## Rb2CuAsCl6 (space group Fm-3m)
r²SCAN+rVV10 results
E_form: -1.44 eV atom⁻¹

## CaMg14Co (space group P-6m2, No. 187)
r²SCAN results
E_form: 0.08 eV atom⁻¹

## HfTi4In (space group Cmmm, No. 65)
r²SCAN results
E_form: -0.09 eV atom⁻¹

## Ce5Si3 (space group I4/mcm)
r²SCAN results
E_form: -0.63 eV atom⁻¹

## ThPu2N4 (space group Cmcm, No. 63)
r²SCAN results
E_form: -1.55 eV atom⁻¹

## cesium calcium phosphate (space group P21/m, No. 11)
r²SCAN results
E_form: -2.85 eV atom⁻¹

## Ca2NiZn2 (space group Ibam, No. 72)
r²SCAN results
E_form: -0.18 eV atom⁻¹

## ScZn3 (space group Cmcm, No. 63)
r²SCAN results
E_form: -0.33 eV atom⁻¹